Simulation summary

r2SCAN predicts that CaCu4As2 in R-3m has a closest Cu–As contact distance of 2.43 angstrom and a closest Ca–As contact distance of 3.00 angstrom.
r2SCAN predicts that orthorhombic Sc3S in Cmcm has a closest Sc–S contact distance of 2.67 angstrom.